Calculated properties

* Na5CuI4 (No. 139), temperature: 300, bands: hse06, carriers: holes, doping: 19: AMSET (r²SCAN's bands fitted to HSE06's, with spin-orbit coupling) mobility of holes at 300 K by AMSET 6.04 cm²/(V s), mobility of holes at 300 K by AMSET along the second-best axis 9 cm²/(V s), share of polar phonons in the pure crystal's scattering of holes at 300 K 99 %, rate at which polar phonons scatter holes in the pure crystal at 300 K 335.5 per ps, mobility with 10¹⁹ holes per cm³ at 300 K by AMSET 15 cm²/(V s), conductivity with 10¹⁹ holes per cm³ at 300 K by AMSET 25 S/cm
* TiNb3O6 (No. 148), temperature: 300, carriers: holes, doping: 19: AMSET in r²SCAN with spin-orbit coupling mobility of holes at 300 K by AMSET 11.95 cm²/(V s), Seebeck coefficient with 10¹⁹ holes per cm³ at 300 K by AMSET 419 μV/K, peak power factor with holes at 300 K by AMSET 16.9 μW/(cm K²)
* chalcopyrite magnesium germanium phosphide: AMSET without the carriers' screening of phonons (r²SCAN's bands fitted to HSE06's, with spin-orbit coupling) mobility of holes at 300 K by AMSET 285 cm²/(V s), peak power factor with holes at 300 K by AMSET 10.5 μW/(cm K²), Seebeck coefficient with 10¹⁹ holes per cm³ at 300 K by AMSET 207 μV/K, peak figure of merit with holes at 300 K for an assumed lattice 0.19, mobility of holes at 300 K by AMSET along the second-best axis 194 cm²/(V s), rate at which polar phonons scatter holes in the pure crystal at 300 K 12.3 per ps
* Pb2Ti4O9F2 (No. 12): AMSET without the carriers' screening of phonons (r²SCAN's bands fitted to HSE06's, with spin-orbit coupling) mobility of holes at 300 K by AMSET 8 cm²/(V s), peak power factor with holes at 300 K by AMSET 3.8 μW/(cm K²), Seebeck coefficient with 10¹⁹ holes per cm³ at 300 K by AMSET 402 μV/K, peak figure of merit with holes at 300 K for an assumed lattice 0.11, mobility of holes at 300 K by AMSET along the second-best axis 10 cm²/(V s), rate at which polar phonons scatter holes in the pure crystal at 300 K 107.2 per ps
* Lu3CuO6 (No. 2): AMSET without the carriers' screening of phonons (r²SCAN's bands fitted to HSE06's, with spin-orbit coupling) mobility of holes at 300 K by AMSET 10 cm²/(V s), peak power factor with holes at 300 K by AMSET 4.4 μW/(cm K²), Seebeck coefficient with 10¹⁹ holes per cm³ at 300 K by AMSET 409 μV/K, peak figure of merit with holes at 300 K for an assumed lattice 0.13, mobility of holes at 300 K by AMSET along the second-best axis 2 cm²/(V s), rate at which polar phonons scatter holes in the pure crystal at 300 K 118.2 per ps
* ilmenite LN, temperature: 300, carriers: holes, doping: 19: AMSET in r²SCAN mobility of holes at 300 K by AMSET 10 cm²/(V s), Seebeck coefficient with 10¹⁹ holes per cm³ at 300 K by AMSET 501 μV/K, peak power factor with holes at 300 K by AMSET 49.4 μW/(cm K²)
* MgIn2GeN4 (No. 31), temperature: 300, bands: hse06, carriers: holes, doping: 19: AMSET without the carriers' screening of phonons (r²SCAN's bands fitted to HSE06's, with spin-orbit coupling) mobility of holes at 300 K by AMSET 28 cm²/(V s), mobility of holes at 300 K by AMSET along the second-best axis 23 cm²/(V s), share of polar phonons in the pure crystal's scattering of holes at 300 K 63 %, rate at which polar phonons scatter holes in the pure crystal at 300 K 23.7 per ps, mobility with 10¹⁹ holes per cm³ at 300 K by AMSET 13 cm²/(V s), conductivity with 10¹⁹ holes per cm³ at 300 K by AMSET 22 S/cm
* BaSe2S (No. 4), temperature: 300, bands: hse06, carriers: holes, doping: 19: AMSET (r²SCAN's bands fitted to HSE06's, with spin-orbit coupling) mobility of holes at 300 K by AMSET 4.4 cm²/(V s), mobility of holes at 300 K by AMSET along the second-best axis 3 cm²/(V s), share of polar phonons in the pure crystal's scattering of holes at 300 K 95 %, rate at which polar phonons scatter holes in the pure crystal at 300 K 252.3 per ps, mobility with 10¹⁹ holes per cm³ at 300 K by AMSET 7 cm²/(V s), conductivity with 10¹⁹ holes per cm³ at 300 K by AMSET 11 S/cm
* Bi2OS2 (No. 129), temperature: 300, carriers: holes, doping: 19: AMSET, without screening, in r²SCAN with spin-orbit coupling mobility of holes at 300 K by AMSET 130 cm²/(V s), Seebeck coefficient with 10¹⁹ holes per cm³ at 300 K by AMSET 254 μV/K, peak power factor with holes at 300 K by AMSET 14.7 μW/(cm K²)
* CuTaO3 (No. 12): AMSET without the carriers' screening of phonons (r²SCAN's bands fitted to HSE06's, with spin-orbit coupling) mobility of holes at 300 K by AMSET 2 cm²/(V s), peak power factor with holes at 300 K by AMSET 1.3 μW/(cm K²), Seebeck coefficient with 10¹⁹ holes per cm³ at 300 K by AMSET 579 μV/K, peak figure of merit with holes at 300 K for an assumed lattice 0.04, mobility of holes at 300 K by AMSET along the second-best axis 2 cm²/(V s), rate at which polar phonons scatter holes in the pure crystal at 300 K 10.9 per ps